AgCu₃In₄Te₈ in P1, (2̄11)-oriented surface, 2 Te termination above AgCu₃In₄Te₄, from the bulk band edges
functional: r2SCAN+rVV10
conduction band minimum below the vacuum level: 4.40 eV

Ca₃Cu₂Zn₂P₄ in P3̄m1, (011̄3)-oriented surface, Zn termination above P, from the bulk band edges
functional: HSE06
conduction band minimum below the vacuum level: 2.75 eV

M-yttrium tantalate in C2/c, (111̄)-oriented surface, O termination above Y, from the bulk band edges
functional: r²SCAN
conduction band minimum below the vacuum level: 1.08 eV

Ba3Al2P4 in Pnma, (011) surface, ending in Ba over P, from the bulk band edges
functional: r2SCAN+rVV10
conduction band minimum below the vacuum level: 1.39 eV

Ag₂SbBS₄ in Pmn2₁, (110)-oriented surface, BS termination above S, from the bulk band edges
functional: HSE06
conduction band minimum below the vacuum level: 4.15 eV

Ca2CoWO6 in P21/c, (001) surface, ending in Ca2O2 over 2 O, from the bulk band edges
functional: HSE06
conduction band minimum below the vacuum level: 1.16 eV

α-magnesium sulfate, (110)-oriented surface, O termination above S and 2 O, from the bulk band edges
functional: r²SCAN
conduction band minimum below the vacuum level: 4.15 eV

Cu₂MgGeTe₄ in I4̄2m, (110)-oriented surface, Te termination above 2 Cu, from the bulk band edges
functional: HSE06
conduction band minimum below the vacuum level: 4.86 eV

barium zinc orthosilicate (BaZnSiO₄) in P6₃, (112̄0)-oriented surface, a half layer of Ba termination above O, from the bulk band edges
functional: r²SCAN
conduction band minimum below the vacuum level: 0.86 eV

Ca5As4P4 in C2/m, (110) surface, ending in half a plane of Ca over As, from the bulk band edges
functional: HSE06
conduction band minimum below the vacuum level: 2.13 eV

C13H14Cl2N2Zn in P21/m, (001) surface, ending in 2 H over 2 H and H2Cl, from the bulk band edges
functional: HSE06
conduction band minimum below the vacuum level: 2.19 eV

AgBO2 in Cc, (010) surface, ending in Ag over O, from the bulk band edges
functional: HSE06
conduction band minimum below the vacuum level: 2.80 eV

La₃BiO₇ in Cmcm, (110)-oriented surface, a half layer of O termination above 3 O, from the bulk band edges
functional: HSE06
conduction band minimum below the vacuum level: 3.71 eV

TlCl₂ in I4₁/a, (112)-oriented surface, Cl termination above 2 Cl, from the bulk band edges
functional: r2SCAN+rVV10
conduction band minimum below the vacuum level: 5.18 eV

BaSrSi in Pnma, (101)-oriented surface, Ba termination above Si, from the bulk band edges
functional: HSE06
conduction band minimum below the vacuum level: 2.01 eV

Ba₂SnS₃F₂ in Pnma, (111)-oriented surface, 2 S termination above a half layer of Sn, a half layer of S and Sn, from the bulk band edges
functional: HSE06
conduction band minimum below the vacuum level: 3.39 eV

BaAuSbTe3 in P21/m, (001) surface, ending in Te over Sb, Te and Ba, from the bulk band edges
functional: HSE06
conduction band minimum below the vacuum level: 4.27 eV

sodium tetrachloropalladate (Na₂PdCl₄) in P4/ncc, (001)-oriented surface, PdCl₄ termination above 4 Na, from the bulk band edges
functional: HSE06
conduction band minimum below the vacuum level: 4.98 eV

BaCr₂(P₂O₇)₂ in P1̄, (001)-oriented surface, O termination above PO, from the bulk band edges
functional: HSE06
conduction band minimum below the vacuum level: 5.01 eV

PbSnTe₂ in R3m, (101̄4)-oriented surface, Sn termination above Te, from the bulk band edges
functional: r2SCAN+rVV10
conduction band minimum below the vacuum level: 3.83 eV

antimony selenide (Sb₂Se₃) in R3̄c, (0001)-oriented surface, Sb termination above 3 Se, from the bulk band edges
functional: r2SCAN+rVV10
conduction band minimum below the vacuum level: 3.76 eV
experiment: Sb2Se3 (Pnma): electron affinity 4.15 eV

copper(II) hexafluorotitanate (CuTiF₆) in P1̄, (010)-oriented surface, F termination above 2 F, from the bulk band edges
functional: r²SCAN
conduction band minimum below the vacuum level: 6.96 eV

BaPdWO₆ in P312, (112̄0)-oriented surface, O termination above O, from the bulk band edges
functional: r²SCAN
conduction band minimum below the vacuum level: 4.90 eV

Cs₆GaSb₃ in P2₁/m, (100)-oriented surface, Cs termination above Cs and Cs, from the bulk band edges
functional: r2SCAN+rVV10
conduction band minimum below the vacuum level: 1.13 eV

Ca₂BiVO₆ in Cmc2₁, (010)-oriented surface, a half layer of O termination above VO, from the bulk band edges
functional: HSE06
conduction band minimum below the vacuum level: 3.19 eV

La₃Au₃Bi₄ in I4̄3d, (100)-oriented surface, LaAu termination above 2 Bi, from the bulk band edges
functional: HSE06
conduction band minimum below the vacuum level: 3.40 eV

AgNi(CO₃)₂ in C2/c, (110)-oriented surface, a half layer of O termination above a half layer of O and C, from the bulk band edges
functional: r2SCAN+U
conduction band minimum below the vacuum level: 6.53 eV

CoTiWO₆ in P3̄1c, (0001)-oriented surface, a half layer of Co termination above 3 O, from the bulk band edges
functional: r2SCAN+U
conduction band minimum below the vacuum level: 4.08 eV

Bi₂Si₃O₉ in P6₃/m, (101̄1)-oriented surface, SiO termination above O, from the bulk band edges
functional: r²SCAN
conduction band minimum below the vacuum level: 1.63 eV

K3Nb3O6(BO3)2 in P-62m, (10-10) surface, ending in half a plane of O over K, from the bulk band edges
functional: HSE06
conduction band minimum below the vacuum level: 4.53 eV

BaMnAsF in P4/nmm, (112) surface, ending in BaAs over Mn2F2, from the bulk band edges
functional: HSE06
conduction band minimum below the vacuum level: 2.12 eV

BiScO4 in Cmmm, (311) surface, ending in O over O and BiSc, from the bulk band edges
functional: HSE06
conduction band minimum below the vacuum level: 5.55 eV